Computed values

formula	case	functional	remark	result
polar orthorhombic (Pca21) HfO2 with Nd on 12.5% of the cation sites and compensating vacancies on 3.12% of the O sites	fully relaxed, one Hf28Nd4O62 special quasirandom structure (SQS), single-domain, x_1 along the long axis and x_3 along P, with P referenced to fluorite	HSE06	not checked against measurements; the polar phase is strongly distorted	elastic constant C11 284 GPa; elastic constant C22 399 GPa; elastic constant C33 383 GPa; elastic constant C23 129 GPa; elastic constant C13 75 GPa; elastic constant C12 114 GPa
wurtzite GaN with 33.3% Mg and 16.7% Nb on the cation sublattice	fully relaxed, single Ga24Mg16Nb8N48 SQS, single domain	LDA	not checked against measurements	elastic constant C11 259 GPa; elastic constant C12 125 GPa; elastic constant C13 104 GPa; elastic constant C33 191 GPa; elastic constant C44 70 GPa
polar orthorhombic (Pca21) Hf0.5Zr0.5O2 with Y on 6.25% of the cation sites and compensating vacancies on 1.56% of the O sites	(001) film, 0% biaxial strain, Hf15Zr15Y2O63 SQS cell, single domain, axis 1 = long axis, axis 3 ∥ P (fluorite reference)	r2SCAN+rVV10	not checked against measurements	elastic constant C11 374 GPa; elastic constant C22 386 GPa; elastic constant C33 380 GPa; elastic constant C23 127 GPa; elastic constant C13 116 GPa; elastic constant C12 150 GPa
polar orthorhombic (Pca21) Hf0.5Zr0.5O2 with Sc on 12.5% of the cation sites and compensating vacancies on 3.12% of the O sites	(001) film, +2% biaxial strain, Hf14Zr14Sc4O62 SQS cell, single domain, axis 1 = long axis, axis 3 ∥ P (fluorite reference)	r2SCAN	not checked against measurements; the polar phase is strongly distorted	elastic constant C11 218 GPa; elastic constant C22 341 GPa; elastic constant C33 358 GPa; elastic constant C23 103 GPa; elastic constant C13 63 GPa; elastic constant C12 58 GPa
wurtzite AlN with 8.33% In and 8.33% Lu on the cation sublattice	fully relaxed, single Al40In4Lu4N48 SQS, single domain	HSE06	not checked against measurements	elastic constant C11 348 GPa; elastic constant C12 138 GPa; elastic constant C13 113 GPa; elastic constant C33 326 GPa; elastic constant C44 104 GPa
polar orthorhombic (Pca21) ZrO2 with Sc on 3.12% of the cation sites and F on 1.56% of the anion sites	fully relaxed, one Zr31ScO63F special quasirandom structure (SQS), single-domain, x_1 along the long axis and x_3 along P, with P referenced to fluorite	r2SCAN+rVV10	not checked against measurements	elastic constant C11 375 GPa; elastic constant C22 384 GPa; elastic constant C33 374 GPa; elastic constant C23 126 GPa; elastic constant C13 109 GPa; elastic constant C12 146 GPa
polar orthorhombic (Pca21) HfO2 with In on 6.25% of the cation sites and compensating vacancies on 1.56% of the O sites	(111) film, +2% biaxial strain, Hf30In2O63 SQS cell, single domain, axis 1 = long axis, axis 3 ∥ P (fluorite reference)	r2SCAN+rVV10	not checked against measurements	elastic constant C11 311 GPa; elastic constant C22 382 GPa; elastic constant C33 386 GPa; elastic constant C23 118 GPa; elastic constant C13 86 GPa; elastic constant C12 114 GPa
wurtzite Al0.67Sc0.33N with Si on 12.5% of the cation sites and compensating vacancies on 4.17% of the cation sites	stress-free, one quasi-random Al24Sc16Si6N48 cell, single domain	r2SCAN	not checked against measurements	elastic constant C11 286 GPa; elastic constant C12 134 GPa; elastic constant C13 114 GPa; elastic constant C33 225 GPa; elastic constant C44 93 GPa
wurtzite GaN with 16.7% Ca and 16.7% Ti on the cation sublattice	fully relaxed, single Ga32Ca8Ti8N48 SQS, single domain	r2SCAN+rVV10	not checked against measurements	elastic constant C11 262 GPa; elastic constant C12 129 GPa; elastic constant C13 110 GPa; elastic constant C33 242 GPa; elastic constant C44 68 GPa
Pca2₁ HfO2 with 3.12% Ce on the cation sites	fully relaxed, one Hf31CeO64 special quasirandom structure (SQS), single-domain, x_1 along the long axis and x_3 along P, with P referenced to fluorite	r2SCAN	not checked against measurements	elastic constant C11 381 GPa; elastic constant C22 413 GPa; elastic constant C33 404 GPa; elastic constant C23 134 GPa; elastic constant C13 112 GPa; elastic constant C12 147 GPa
wurtzite ZnO alloyed with Mg at 66.7% of the cation sites	(0001)-oriented film at +2% biaxial strain, single Mg32Zn16O48 special quasirandom structure, monodomain	r2SCAN	not checked against measurements	elastic constant C11 197 GPa; elastic constant C12 105 GPa; elastic constant C13 103 GPa; elastic constant C33 105 GPa; elastic constant C44 60 GPa
wurtzite AlN with 8.33% Zn and 8.33% Ti on the cation sublattice	(0001)-oriented film at -1% biaxial strain, single Al40Zn4Ti4N48 special quasirandom structure, monodomain	r2SCAN	not checked against measurements	elastic constant C11 388 GPa; elastic constant C12 155 GPa; elastic constant C13 116 GPa; elastic constant C33 359 GPa; elastic constant C44 106 GPa
wurtzite Al0.67Sc0.33N alloyed with B at 2.08% of the cation sites	fully relaxed, single Al31Sc16BN48 SQS, single domain	HSE06	not checked against measurements	elastic constant C11 310 GPa; elastic constant C12 148 GPa; elastic constant C13 134 GPa; elastic constant C33 205 GPa; elastic constant C44 106 GPa
polar orthorhombic (Pca21) HfO2 with Nd on 6.25% of the cation sites and compensating vacancies on 1.56% of the O sites	(111) film at -2% biaxial strain, one quasi-random Hf30Nd2O63 cell, single domain, axis 1 the long one and 3 along the polarization as counted from fluorite	LDA	not checked against measurements	elastic constant C11 429 GPa; elastic constant C22 409 GPa; elastic constant C33 398 GPa; elastic constant C23 146 GPa; elastic constant C13 152 GPa; elastic constant C12 185 GPa
Pca2₁ HfO2 with 12.5% Ti on the cation sites	(001) film, +2% biaxial strain, Hf28Ti4O64 SQS cell, single domain, axis 1 = long axis, axis 3 ∥ P (fluorite reference)	PBEsol	not checked against measurements	elastic constant C11 118 GPa; elastic constant C22 331 GPa; elastic constant C33 337 GPa; elastic constant C23 91 GPa; elastic constant C13 25 GPa; elastic constant C12 15 GPa
polar orthorhombic (Pca21) ZrO2 with Co on 3.12% of the cation sites and compensating vacancies on 1.56% of the O sites	fully relaxed, one Zr31CoO63 special quasirandom structure (SQS), single-domain, x_1 along the long axis and x_3 along P, with P referenced to fluorite	PBEsol	not checked against measurements	elastic constant C11 338 GPa; elastic constant C22 356 GPa; elastic constant C33 356 GPa; elastic constant C23 120 GPa; elastic constant C13 106 GPa; elastic constant C12 133 GPa
polar orthorhombic (Pca21) ZrO2 with Gd on 12.5% of the cation sites and Ta on 12.5% of the cation sites	stress-free, one quasi-random Zr24Gd4Ta4O64 cell, single domain, axis 1 the long one and 3 along the polarization as counted from fluorite	LDA	not checked against measurements	elastic constant C11 369 GPa; elastic constant C22 378 GPa; elastic constant C33 343 GPa; elastic constant C23 129 GPa; elastic constant C13 120 GPa; elastic constant C12 157 GPa
Pca2₁ ZrO2 with 12.5% Ti on the cation sites	(001) film, 0% biaxial strain, Zr28Ti4O64 SQS cell, single domain, axis 1 = long axis, axis 3 ∥ P (fluorite reference)	PBEsol	not checked against measurements	elastic constant C11 258 GPa; elastic constant C22 345 GPa; elastic constant C33 339 GPa; elastic constant C23 99 GPa; elastic constant C13 56 GPa; elastic constant C12 87 GPa
wurtzite GaN alloyed with Sc at 58.3% of the cation sites	fully relaxed, single Sc28Ga20N48 SQS, single domain	r2SCAN	not checked against measurements	elastic constant C11 259 GPa; elastic constant C12 154 GPa; elastic constant C13 130 GPa; elastic constant C33 112 GPa; elastic constant C44 93 GPa
polar orthorhombic (Pca21) Hf0.5Zr0.5O2 with La on 12.5% of the cation sites and Ta on 12.5% of the cation sites	fully relaxed, one Hf12Zr12La4Ta4O64 special quasirandom structure (SQS), single-domain, x_1 along the long axis and x_3 along P, with P referenced to fluorite	PBEsol	not checked against measurements; the polar phase is strongly distorted	elastic constant C11 184 GPa; elastic constant C22 328 GPa; elastic constant C33 318 GPa; elastic constant C23 118 GPa; elastic constant C13 65 GPa; elastic constant C12 83 GPa
polar o-phase (Pca21) Hf0.75Zr0.25O2 containing uncompensated O vacancies at a site concentration of 6.25%	fully relaxed, one Hf24Zr8O60 special quasirandom structure (SQS), single-domain, x_1 along the long axis and x_3 along P, with P referenced to fluorite	PBEsol	not checked against measurements	elastic constant C11 367 GPa; elastic constant C22 365 GPa; elastic constant C33 329 GPa; elastic constant C23 119 GPa; elastic constant C13 115 GPa; elastic constant C12 149 GPa
wurtzite GaN with 16.7% Ca and 8.33% Nb on the cation sublattice	fully relaxed, single Ga36Ca8Nb4N48 SQS, single domain	r2SCAN+rVV10	not checked against measurements	elastic constant C11 261 GPa; elastic constant C12 123 GPa; elastic constant C13 107 GPa; elastic constant C33 250 GPa; elastic constant C44 66 GPa
polar orthorhombic (Pca21) Hf0.5Zr0.5O2 with Gd on 3.12% of the cation sites and Ta on 3.12% of the cation sites	fully relaxed, one Hf15Zr15GdTaO64 special quasirandom structure (SQS), single-domain, x_1 along the long axis and x_3 along P, with P referenced to fluorite	r2SCAN	not checked against measurements	elastic constant C11 355 GPa; elastic constant C22 397 GPa; elastic constant C33 386 GPa; elastic constant C23 128 GPa; elastic constant C13 103 GPa; elastic constant C12 137 GPa
wurtzite Al0.75Sc0.25N alloyed with La at 8.33% of the cation sites	(0001)-oriented film at -2% biaxial strain, single Al32Sc12La4N48 special quasirandom structure, monodomain	r2SCAN+rVV10	not checked against measurements	elastic constant C11 286 GPa; elastic constant C12 159 GPa; elastic constant C13 120 GPa; elastic constant C33 261 GPa; elastic constant C44 71 GPa